FeSi-type OsSi (space group P2_13) by PBE => formation energy -0.35 eV per atom; vs expt.: formation enthalpy = -65.2 kJ/mol (298 K)
Fe3Li5Si2O10 (space group P1) by r2SCAN+U => formation energy -2.28 eV per atom